the (001) BaIrIn2 surface [Cmcm] (8.1 Å film) was studied in r2SCAN+SOC (remark: doubtful: it includes the strain energy of another functional's geometry), where its E_surf equals 0.80 J m⁻².
Within GGA-PBEsol, the (001) surface of RuNi4 [Immm] (6.2 Å film) is found to have an E_surf of 2.55 J m⁻².